{"formula": "amorphous Ga2O3", "case": "Ga atom (bonded to 4 O; 3.43 Å from the defect) (the lower in coupling of 2 such) at an O vacancy with one H 2.4 Å away (charge -1; as H on metal; the missing O was bonded to 4 Ga; the metals nearest to the vacant site are Ga at 1.2 Å, Ga at 1.5 Å, Ga at 3.2 Å, Ga at 3.4 Å and Ga at 3.4 Å)", "xc": "HSE06 on r²SCAN geometries", "remark": "such values missed their lab check; a learned potential made the glass; metals trap two of the electrons", "nuclear quadrupole coupling constant C_Q of ⁷¹Ga [MHz]": -26.7}
{"formula": "amorphous In-Ga mixed oxide with a molar In-to-Ga ratio of 1:2", "case": "Ga atom (bonded to 5 O; 3.29 Å from the defect) at interstitial H (charge +1; as a hydroxyl; nearest metals Ga at 2.5 Å, In at 2.6 Å, Ga at 2.6 Å, In at 2.7 Å and In at 2.9 Å)", "xc": "r²SCAN", "remark": "such values missed their lab check; a learned potential made the glass", "nuclear quadrupole coupling constant C_Q of ⁷¹Ga [MHz]": -13.6, "asymmetry parameter of the nuclear quadrupole interaction": 0.26}
{"formula": "a-InGaZnO (In:Ga:Zn = 2:3:1)", "case": "Ga atom (neighbours O at 1.82, 1.83 and 1.86 Å; H at 1.64 Å; nearest metal Ga at 3.01 Å; 1.64 Å from the defect) at an O vacancy holding two H (charge +2; as one H on metal and a hydroxyl; the missing O was bonded to 1 In and 2 Ga; nearest metals Ga at 1.9 Å, In at 1.9 Å, Ga at 3.1 Å, Ga at 3.2 Å and Ga at 3.6 Å)", "xc": "r²SCAN", "remark": "such values missed their lab check; a learned potential made the glass; includes a lasting rearrangement of the glass", "nuclear quadrupole coupling constant C_Q of ⁷¹Ga [MHz]": 11.8, "asymmetry parameter of the nuclear quadrupole interaction": 0.23}
{"formula": "amorphous Ga-Zn mixed oxide with a molar Ga-to-Zn ratio of 5:1", "case": "Ga atom (bonded to 4 O at 1.80 to 1.85 Å), defect-free, quenched sample 7", "xc": "HSE06 on r²SCAN geometries", "remark": "such values missed their lab check; a learned potential made the glass", "nuclear quadrupole coupling constant C_Q of ⁷¹Ga [MHz]": 13.7}
{"formula": "amorphous Ga-Zn mixed oxide with a molar Ga-to-Zn ratio of 1:1", "case": "Ga atom (bonded to 4 O at 1.81 to 1.88 Å) (the higher in coupling of 2 such), defect-free, quenched sample 7", "xc": "r²SCAN", "remark": "such values missed their lab check; a learned potential made the glass", "nuclear quadrupole coupling constant C_Q of ⁷¹Ga [MHz]": 16.5, "asymmetry parameter of the nuclear quadrupole interaction": 0.31}
{"formula": "amorphous Ga-Zn mixed oxide with a molar Ga-to-Zn ratio of 2:1", "case": "Ga atom (bonded to 4 O at 1.82 to 1.90 Å), defect-free, quenched sample 8", "xc": "r²SCAN", "remark": "such values missed their lab check; a learned potential made the glass", "nuclear quadrupole coupling constant C_Q of ⁷¹Ga [MHz]": 14.7, "asymmetry parameter of the nuclear quadrupole interaction": 0.50}
{"formula": "a-InGaZnO (In:Ga:Zn = 1:4:1)", "case": "Ga atom (bonded to 4 O; 2.98 Å from the defect) at interstitial H (charge -1; as H on metal; nearest metals In at 1.9 Å, In at 2.1 Å, Ga at 2.8 Å, In at 3.0 Å and Ga at 3.0 Å)", "xc": "LAK on r²SCAN geometries", "remark": "such values missed their lab check; a learned potential made the glass; usually not the lowest form at this charge", "nuclear quadrupole coupling constant C_Q of ⁷¹Ga [MHz]": 14.2}
{"formula": "amorphous In-Ga mixed oxide with a molar In-to-Ga ratio of 1:5", "case": "Ga atom (bonded to 4 O at 1.83 to 1.86 Å) (the 2nd highest in coupling of 3 such), defect-free, quenched sample 3", "xc": "r²SCAN", "remark": "such values missed their lab check; a learned potential made the glass", "nuclear quadrupole coupling constant C_Q of ⁷¹Ga [MHz]": 13.2, "asymmetry parameter of the nuclear quadrupole interaction": 0.81}